First-principles data

- orthorhombic TiVMoCo in Imm2: DFT-HSE06 N(E) within ~0.4 eV of E_F 0.397 states/eV per atom
- orthorhombic Hf2ZrGa3Al6 in Fmmm, under 6 GPa pressure: DFT-r2SCAN lattice parameter a 5.422 angstrom, b-axis length 8.890 angstrom, c 16.28 angstrom, theoretical density 6.933 g/cm³, mean nearest-neighbour distance 2.708 angstrom, shortest center-to-vertex distance in the Al coordination polyhedron 2.708 angstrom
- rhombohedral Y2N in R-3m: DFT-r2SCAN V/N 21.1 Å³/atom
- monoclinic ScAgS2 in C2: DFT (LDA) m_e* 0.75 m_e
- trigonal LuBiO2S in P3m1: DFT-PBEsol E_f -2.10 eV atom⁻¹
- tetragonal LiZn2ScSe4 in I-42m, under 0.5 GPa pressure: DFT-PBEsol lowest optical phonon frequency at Γ (imaginary shown as negative) 61.22 1/cm, average electronic part of the relative permittivity 6.449, long-wavelength refractive index n_∞ averaged over polarisation directions 2.539, birefringence (n_e − n_o) 0.075
- tilasite (CaMgAsO4F), under 12 GPa pressure: DFT-PBEsol static relative permittivity 9.7
- rhombohedral RbK2LaCl6 in R3: DFT-r2SCAN static relative permittivity 5.1
- orthorhombic CuGeO3 in Pmma, under biaxial strain of -0.5% in the (001) plane: MACE-MPA-0+D3(BJ) (machine-learned potential) (remark: not the ground state) lowest optical phonon frequency at Γ (imaginary shown as negative) 58.55 1/cm
- Mg2ZnN2 in C2/m: SevenNet-l3i5 (machine-learned potential) bulk modulus K 88 GPa
- AlBN2 in Pm, +3.6% biaxial strain in the (100) plane, other dimensions held: r²SCAN+rVV10 mean nearest-neighbour distance 1.561 angstrom, shortest center-to-vertex distance in the B coordination polyhedron 1.383 angstrom, distance from boron to the furthest atom in its first coordination sphere 1.383 angstrom
- cubic CaCu5 in F-43m: optB86b-vdW E_f -0.07 eV atom⁻¹
- trigonal Ta3Nb2CN4 in P3m1: DFT-r2SCAN N(E) within ~0.2 eV of E_F 0.282 states/eV per atom
- rhombohedral Bi2Sc2AlN5 in R3m: DFT-PBEsol E_f -0.63 eV atom⁻¹
- BaCa in R-3m: RPA@r²SCAN E_f 0.05 eV atom⁻¹
- orthorhombic Ga2Al4P3As3 in Pmm2: DFT-r2SCAN V/N 21.6 Å³/atom